According to PBEsol, Ni$_2$As in Fm-3m has a volume of 13.1 Å³ per atom.
At the PBEsol level, SbGaN$_2$ in R3m shows a density of 6.429 g/cm³, a mean distance to the nearest neighbour of 2.039 Å, a lattice constant a of 3.227 Å, a lattice constant c of 37.72 Å and a mean distance from the Sb site to its 4 nearest neighbours of 2.289 Å.
At the HSE06 level, CaZnSn in P4/nmm shows a theoretical band gap of 0.00 eV.
According to r2SCAN, NbP2 in C2/m has a lowest optical phonon at the zone centre (negative if imaginary) of 174.1 cm⁻¹.
At the PBEsol level, InGaPAs in R3m (-4.5% (0001) biaxial strain, out-of-plane dimension fixed) (remark: without LO-TO splitting) shows a highest zone-center phonon of 389 cm⁻¹.
At the LDA level, Ga$_2$Al$_2$As$_3$P in Cmm2 shows a formation energy of -0.41 eV per atom.
According to PET-OMat-S (machine-learned potential), In$_3$Ga$_2$Tl$_2$P$_7$ in R3m has a formation energy of -0.12 eV per atom.
At the r2SCAN level, Hg$_6$S$_5$Se in R3m shows a lowest optical phonon at the zone centre (negative if imaginary) of 15.37 cm⁻¹.
At the DSH level, Na2AgAsTe4 in I-4 shows a theoretical band gap of 1.08 eV.
According to r2SCAN+rVV10, MnCo$_2$Al in Fm-3m (+2.4% (111) biaxial strain, out-of-plane dimension fixed) has a magnetic moment of 1.07 μB per atom. As measured, unstrained MnCo2Al (Fm-3m) has a saturation moment per atom of 1.01 μB (bulk).
According to PBEsol, ordered In$_{0.8}$Al$_{0.2}$P in Imm2 has a volume of 24.3 Å³ per atom.
At the PBEsol level, MgSnAsP in I212121 (on the lattice of MgGeAsP) shows a lowest optical phonon at the zone centre (negative if imaginary) of 30.68 cm⁻¹.
At the B3LYP+SOC level, Li$_8$SF$_6$ in R-3 shows a theoretical band gap of 6.44 eV.
According to HSE06, BaAg2S2 in I41/amd (remark: without LO-TO splitting) has a highest zone-center phonon of 332 cm⁻¹.
At the SevenNet-0 (machine-learned potential) level, Hg2Zn4S3Se3 in P3m1 shows a volume of 24.2 Å³ per atom.
At the r2SCAN level, Ge3Si in P-4m2 (at 2 GPa) shows a volume of 21.5 Å³ per atom.